First-principles data

Calculations on Au1 Cl2 K1 (C2/m) with WC (remark: doubtful: it includes the strain energy of another functional's geometry) yield a ΔE$_f$ of -1.06 eV/atom.
Calculations on Co$_2$Ni$_2$InSnSb$_2$ (#25) with GGA-PBEsol yield a ΔE$_f$ of -0.16 eV/atom.
Calculations on Ti$_3$TaS$_2$Te$_5$Se (#6) with mBEEF (remark: doubtful: it includes the strain energy of another functional's geometry) yield a ΔE$_f$ of -0.84 eV/atom.
Calculations on CdZnSe$_2$ (#31) with PET-MAD-S 1.6 (machine-learned potential) yield a ΔE$_f$ of -0.81 eV/atom.
With PET-OMat-S (machine-learned potential), we obtain for a sheet of In4S2Se3Te (Pm) (1 layer) (remark: doubtful: it includes the strain energy of another functional's geometry) a ΔE$_f$ of -0.45 eV/atom.
With rVV10, we obtain for SnSi2Ge3 (C2221) a ΔE$_f$ of 0.07 eV/atom.
Calculations on barium tin oxide (BaSnO$_3$) (#148) with r2SCAN+D3(BJ) yield a ΔE$_f$ of -2.41 eV/atom.
With r2SCAN+D3(BJ), we obtain for Sr$_4$SiGeO$_8$ (#22) (remark: doubtful: it includes the strain energy of another functional's geometry) a ΔE$_f$ of -3.05 eV/atom.
With vdW-DF3-opt1, we obtain for Sr2PdCuAs4 (Amm2) (remark: doubtful: it includes the strain energy of another functional's geometry) a ΔE$_f$ of -0.73 eV/atom.
Calculations on MgAl$_2$Te$_4$ (#40) with AM05 (remark: doubtful: it includes the strain energy of another functional's geometry) yield a ΔE$_f$ of -0.47 eV/atom.
With HSE, we obtain for SrAg$_2$In$_5$ (#71) (remark: doubtful: it includes the strain energy of another functional's geometry) a ΔE$_f$ of -0.24 eV/atom.
Calculations on La5Y3S8 (R-3m) with PET-MAD-S 1.6+D3(BJ) (machine-learned potential) yield a ΔE$_f$ of -2.48 eV/atom.